DFT results

Within r2SCAN-D4/SMD//B3LYP-D4, HBr attack on a Sn(OH)3-OSn(OH)3 cluster representing SnO2 with Sn–O bond rupture in aqueous medium (3 additional explicit water molecules, 1 M preassociated etchant, incoming ligand binds to the metal first) (remark: this method missed its lab check; the change with temperature is unreliable; the metal has fewer neighbors than in many solids, so may react far more easily than its film; the metal may hold too few waters; ωB97M-V's barriers on metals are below measured ones; forms with a further bridge, which can be much lower, were left out) is found to have a log10 of the Eyring rate per bond in s⁻¹ (80 °C, 1 mol/L of preassociated etchant) of 5.6.
A surface O atom (bonded to 2 Al, and to B of the adsorbate; 0.5 Å above the adsorbate-free surface's top heavy atom; one of 2 alike) beside reacted BCl3 (split into BCl2 (on Al and O) and Cl (on Al)) on clean (0001) face of Al2O3 in the alpha phase (surface concentration Γ = 0.73 nm⁻²) was studied in r2SCAN on r2SCAN+rVV10 geometries (remark: other products may be lower), where its Bader charge of O (ground state) equals -1.64 e, its Bader charge of O (with the core hole, counting its charge) equals -0.95 e and its range of the initial-state O 1s shifts over the like atoms (highest less lowest) equals 0.30 eV.
e + PO → P+ + O- + e (ion-pair production, gas phase) was studied in PBE0-D3(BJ)//ωB97X-D3(BJ) (remark: not checked against measurements), where its thermochemical threshold energy at 0 K equals 15.10 eV.
A Ga atom (bonded to 4 O; 3.05 Å from the defect) at an O vacancy holding one H (charge +1; as H on metal; the missing O was bonded to 3 Ga and 1 Zn; nearest metals Ga at 2.1 Å, Zn at 2.2 Å, Ga at 2.4 Å, Ga at 2.5 Å and Ga at 3.1 Å) in amorphous InGaZnO4 of low density (5.53 g/cm³) was studied in HSE06 on r2SCAN geometries (remark: such values missed their lab check; a learned potential made the glass; the structure isn't a minimum in HSE06), where its quadrupole coupling C_Q of ⁷¹Ga equals 15.0 MHz.
Within r2SCAN + harmonic transition-state theory, C migration by the interstitial mechanism in RuAl [Pm-3m] (remark: not checked against measurements) is found to have a log10 of the diffusivity in m²/s (100 °C) of -29.4, a log10 of the diffusivity in m²/s (400 °C) of -19.1, a log10 of the diffusivity in m²/s (800 °C) of -14.2, an activation energy of diffusion (Arrhenius slope at 400 °C) of 1.73 eV and a log10 of the diffusion prefactor D0 in m²/s (400 °C) of -6.1.
the elementary step SiCl3CH2CHCH2* → SiCl2CH2CHCH2* + Cl* on the Si-terminated (011) surface of MnP-type RhSi (axes b < a < c) was studied in optB88-vdW//rev-vdW-DF2 (remark: not checked against measurements), where its reaction energy (each species adsorbed separately) equals -1.14 eV.
Within r2SCAN meta-GGA, the P-S pair (P on Cu's site and S on Cu's site) in Cu [Fm-3m] (108-site supercell, 4.44 Å apart, on lattice sites 4.37 Å apart, sharing 2 host neighbours) (remark: this method missed its lab check on indium's pairs in Cu and Ag) is found to have a binding energy (positive if they attract) of -0.069 eV.
Within r2SCAN+rVV10, the reaction MoF6 → MoF5* + F* (dissociative adsorption) on clean (0001) surface of Ru (cell cross-section 1.01 nm² parallel to the surface) (remark: not checked against measurements) is found to have an adsorption energy before reaction (negative if bound) of -2.33 eV, a reaction energy (from the separated reactants to the product) of -2.75 eV and a reaction energy (from the separated reactants to the product, at the best site found) of -2.96 eV.
Within LAK on r2SCAN geometries, a Ga atom (bonded to 5 O at 1.91 to 2.07 Å) in amorphous In-Ga oxide (In:Ga = 1:5) (defect-free, quenched sample 1) (remark: such values missed their lab check; a learned potential made the glass) is found to have a quadrupole coupling C_Q of ⁷¹Ga of 15.5 MHz.
A C-on-O substitution complexed with a Ge-on-In substitution in bixbyite In2O3 (charge +3, C1 symmetry, atom: the defect's C, with 2 O and 1 Ge as neighbours) was studied in r2SCAN meta-GGA, where its on-site force constant (stiffest axis, with all other atoms held) equals 61.6 eV/Å², its on-site force constant (middle axis, with all other atoms held) equals 53.9 eV/Å² and its on-site force constant (softest axis, with all other atoms held) equals 14.8 eV/Å².
Within r2SCAN on r2SCAN+rVV10 geometries, a C atom (in a molecule with no bond to the surface; bonded to H, O and 2 C) of intact adsorbed iPrOH on α-cristobalite SiO2(101) with 4.9 single silanols per nm² (coverage 0.61 per nm²) is found to have a Bader charge of C (ground state) of 0.47 e, a Bader charge of C (with the core hole, counting its charge) of -0.58 e and an adsorbate's gain of Bader electrons with the core hole (which overstates the charge transfer) of 0.07.
A Si vacancy in PdSi [#62] was studied in RPBE + dilute-defect thermodynamics with r2SCAN vibrations (remark: the same calculation in r2SCAN missed its lab check on diffusion in compounds), where its log10 of the equilibrium concentration per lattice site at 400 °C (stoichiometric crystal) equals -6.0, its log10 of the equilibrium concentration per lattice site at 400 °C (0.2 at.% excess Pd) equals -2.4 and its log10 of the equilibrium concentration per lattice site at 400 °C (0.2 at.% excess Si) equals -8.7.
a single H2O inserted into amorphous In-Ga-Zn oxide (1:2:1 cation ratio) as an intact molecule or an OH pair (at a site beside a void where it rests at charge 0 as two hydroxyls, with O bonded to Ga at 1.92 Å, Ga at 2.03 Å, and O bonded to Ga at 1.92 Å, Ga at 2.03 Å, Fermi level at the conduction band minimum, against water vapour) was studied in HSE06 (relaxed in HSE06) (remark: a learned potential made the glass; not checked against measurements, and a related check on crystals missed; without dispersion; one site in one model; includes a lasting rearrangement of the glass), where its formation energy (charge 0) equals -0.91 eV.
Within r2SCAN with HSE06 band edges, a Mg-on-Ce substitution in fluorite CeO2 (remark: such peaks were too low in GaN) is found to have an emission peak if radiative (electron capture at charge +1) of 1.66 eV.
a free-standing (-101) film of 8 cation layers cut from monoclinic (P21/c) HfO2 (at +3% biaxial strain, bare) was studied in r2SCAN+rVV10 (remark: not checked against measurements; the k-mesh can miss a band edge), where its electron affinity (from the bulk band edge, mean of both faces) equals 1.98 eV.
Al(C2H5)2F on Al-terminated Al3Ti(110) was studied in detailed balance with unit sticking on r2SCAN+rVV10//rev-vdW-DF2 (remark: the same calculation in rev-vdW-DF2 missed its lab check on binding energies; some starts fell apart, so it may be short-lived), where its log10 of the desorption rate constant in s⁻¹ (200 °C) equals 2.1, its log10 of the desorption rate constant in s⁻¹ (300 °C) equals 4.9 and its log10 of the desorption rate constant in s⁻¹ (400 °C) equals 6.8.